formula  symmetry  theory  remark  energy of mixing from SrO and PbO in the Fm-3m structure [meV/atom]
SrPb3O4  Pm-3m  SevenNet-0 (machine-learned potential)  doubtful: the cell and its end members may not have kept one structure  -5.412